[hybrid DFT (HSE06)] Co10Ge3O16 [R-3m, no. 166]: largest unsigned sphere-projected magnetic moment among cobalt sites = 2.64 μB, largest unsigned sphere-projected magnetic moment among oxygen sites = 0.10 μB
[DFT (r2SCAN)] TiNb2Sb [P42/mmc]: N(EF) with SOC = 1.00 per eV per atom
[DFT (r2SCAN)] α-aluminum fluoride [R-3c, no. 167]: ab-plane hole mass = 6.7 m_0, hole mass parallel to the c-axis = 4.1 m_0
[r2SCAN+rVV10] ZnAl2Te2Se2 [P1, no. 1]: centroid of the occupied Te 5p PDOS (E_VBM = 0) = -2.05 eV, 4p orbital population per Se atom (occupied states) = 4.7, centroid of the occupied Se 4p PDOS (E_VBM = 0) = -2.73 eV
[r2SCAN+rVV10] Cd2BiI [I-42d]: average volume per atom = 38.8 Å³ per atom
[DFT (r2SCAN)] CoPdPt [Cmcm, no. 63]: elastic stiffness C44 = 93.9 GPa, elastic stiffness C55 = 84.9 GPa, elastic stiffness C66 = 38.5 GPa
[DFT (r2SCAN)] Y5IrCu4 [P4/mmm, no. 123]: mean atoms-in-molecules (AIM) basin volume for Y = 16.1 Å³, mean atoms-in-molecules (AIM) basin volume for Ir = 28.2 Å³, mean atoms-in-molecules (AIM) basin volume for Cu = 24.5 Å³
[r2SCAN shifted to the HSE06 gap] LiZr2(AsO4)3 [R-3c, no. 167]: zero-frequency electronic refractive index = 1.71, electronic contribution to the dielectric constant = 2.93, refractive index at 589 nm = 1.74, zero-frequency electronic birefringence Δn(0) = 0.000, birefringence at a wavelength of 589 nm = 0.000, V-number = 45